First-principles data

Q: What does GGA-PBEsol give for a neutral magnesium vacancy in MgGa2SnN4 (#6) (32-atom cell) (remark: doubtful)?
A: The theoretical maximum gap around the Fermi energy is 0.397 eV.

Q: What does DFT-LDA give for palladium on the germanium site in zirconium orthogermanate (#88) (1 in 4) (remark: doubtful: it includes the strain energy of another functional's geometry)?
A: The ΔE_sub is 5.24 eV.

Q: What does MACE-MPA-0 (machine-learned potential) give for Sc3InGa4O12 (#12)?
A: The atomic volume is 11.5 Å^3/atom.

Task: estimate the r²SCAN result for cobalt on the platinum site in Nb2PtSi2 (#127) (1 in 6).
Answer: lattice parameter a 6.314 Å, cell length c 3.755 Å, ⟨d⟩ from the doped site to its 4 NNs 2.394 Å and relative change in volume per atom -0.983 %

Q: What does DFT-LDA give for TiVGe(001) surface (#62) (16.0 Å film)?
A: The workfunction is 4.47 eV.

Task: estimate the r2SCAN+D3(BJ) result for VPt4S3Se7 (#8).
Answer: average DOS within approximately ±0.4 eV of the Fermi level 0.269 states/eV per atom, spin polarization ratio near the Fermi energy 43.39 % and largest local spin magnetic moment μ_spin 1.680 μ_B

Q: What does GGA-PBEsol give for Li6BiSb (#12)?
A: The average electron effective mass is 0.27 m₀.

Q: What does r²SCAN give for a neutral iridium vacancy in SrIrIn6 (#51) (32-atom cell)?
A: The average outward displacement of the defect's nearest neighbors is -0.070 Å and the maximum host-atom displacement Δr_max is 0.284 Å.

Q: What does r2SCAN+SOC give for ordered CdS0.25Se0.75(010) surface (#12) (9.8 Å film)?
A: The average DOS within approximately ±0.2 eV of the Fermi level is 0.138 states/eV per atom.

Q: What does r²SCAN give for Ga2NP(110) surface (#26) (9.1 Å film)?
A: The IP is 5.54 eV.

Q: What does optB88-vdW give for BaSr2In3 (#123) (remark: doubtful: it includes the strain energy of another functional's geometry)?
A: The E_form is -0.50 eV per atom.

Q: What does r²SCAN give for a neutral Ru vacancy (next to 4 Nb and 8 Ru) in TiNbRu6 (P4/mmm) (32-atom cell, from the pure elements)?
A: The energy of formation is 2.05 eV.

Task: estimate the mBEEF result for BaMg2PtSi (I4mm).
Answer: average DOS within approximately ±0.4 eV of the Fermi level 0.383 states/eV per atom

Q: What does r2SCAN+D4 give for Ca2AuO2Br(11-20) surface (#166) (3.8 Å film)?
A: The IP is 4.49 eV.

Task: estimate the HSE result for a neutral Ge vacancy (3-fold site) in Sr2PdGe2 (C2/m) (30-atom cell, from the pure elements) (remark: doubtful: it includes the strain energy of another functional's geometry).
Answer: energy of formation 1.56 eV

Q: What does DFT-LDA give for a neutral N vacancy (site 4 of 6) in ScGa4AlN6 (P3m1) (36-atom cell, from the pure elements) (remark: doubtful: it includes the strain energy of another functional's geometry)?
A: The energy of formation is 4.02 eV.

Task: estimate the HISS+SOC result for ThNiAl(10-10) surface (#189) (6.0 Å film).
Answer: average DOS within approximately ±0.2 eV of the Fermi level 0.565 states/eV per atom

Q: What does DFT-LDA give for Si7C(100) surface (#121) (12.9 Å film) (remark: doubtful: it includes the strain energy of another functional's geometry)?
A: The E_surf is 1.81 J/m2.

Task: estimate the MS1 result for barium diazide(010) surface (#11) (10.8 Å film).
Answer: IP 5.28 eV

Q: What does r2SCAN+SOC give for Zr3Ta4C7 (#2)?
A: The average DOS within approximately ±0.4 eV of the Fermi level is 0.255 states/eV per atom.

Task: estimate the rev-vdW-DF2 result for a two-dimensional (2D) nanosheet of ordered Hf0.5Zr0.25Ti0.25S2 (#6) (2 layers).
Answer: IP 6.36 eV

Q: What does optB88-vdW give for a neutral germanium vacancy (site 4 of 8) in Ge2Si (#8) (72-atom cell, Ge-rich) (remark: doubtful: it includes the strain energy of another functional's geometry)?
A: The energy of formation is 1.68 eV.

Q: What does AM05 give for a neutral hydrogen interstitial defect in Cu2Ni3Ge2 (#166) (28-atom cell)?
A: The average DOS within approximately ±0.4 eV of the Fermi level is 0.417 states/eV per atom.

Q: What does AM05 give for YZrZn (#63)?
A: The average DOS within approximately ±0.4 eV of the Fermi level is 0.867 states/eV per atom.

Task: estimate the r2SCAN+D3(BJ) result for ordered BTe0.75Se0.25S (#1).
Answer: orientationally averaged effective hole mass (harmonic average) 0.387 m₀

Task: estimate the r²SCAN result for Cr3C2 (Cmcm).
Answer: average DOS within approximately ±0.4 eV of the Fermi level 0.739 states/eV per atom

Q: What does HSE give for silver on the platinum site in CrPtPd6 (#123) (1 in 4) (remark: doubtful)?
A: The total spin magnetic moment of the cell is 8.456 μ_B.

Q: What does HSE give for Se substituting for S in cubic TiS2 (Fd-3m) (12.5% Se)?
A: The theoretical maximum gap around the Fermi energy is 0.581 eV and the theoretical highest occupied to lowest unoccupied eigenvalue gap is 0.581 eV.
In the lab, undoped TiS2 (P-3m1) shows a band gap of 0.2 eV (approximate, degenerate semiconductor).

Q: What does HSE12s give for HfNiSi (#166)?
A: The theoretical lowest direct band-gap energy E_dir is 0.251 eV.

Task: estimate the PET-MAD-S 1.6 (machine-learned potential) result for radium on the rubidium site (8-fold site) in Rb2HgGeSe4 (#82) (1 in 8).
Answer: ΔE_sub -1.51 eV

Q: What does GGA-PBEsol give for In5AlAs3Sb3(110) surface (#38) (8.2 Å film) (remark: doubtful: the cells may differ in a second way, such as a distortion that only some of them made, so their differences needn't come from the stated change)?
A: The E_surf is 0.43 J/m2.

Q: What does r²SCAN give for Ca4CoNiO6 (#12)?
A: The largest local spin magnetic moment μ_spin is 2.410 μ_B.